DFT results

When BaFeBP2O9 (No. 2) is calculated with r²SCAN+U, the largest spin moment within a sphere is 3.85 μB.
We ran r²SCAN+rVV10 on C18H12O14Yb2 (No. 2) and found that its bulk modulus is 34 GPa.
When Sr2Pt4ZnSn3 (No. 115) is calculated with r2SCAN meta-GGA, the plasma frequency is 4.43 eV, the rms Fermi velocity is 5.81 ×10⁵ m/s, the resistivity times mean free path is 15.5 ×10⁻¹⁶ Ω m², the lowest plasma frequency is 3.39 eV, the highest plasma frequency is 4.87 eV and the resistivity times mean free path along best axis is 12.7 ×10⁻¹⁶ Ω m².
When CsAc(SO4)2 (No. 11) is calculated with r2SCAN meta-GGA, the hole mass (at 7° from a) is 3.6 m_e, the hole mass (at 7° from the normal to the ab plane) is 10 m_e and the hole mass (along b) is 21 m_e.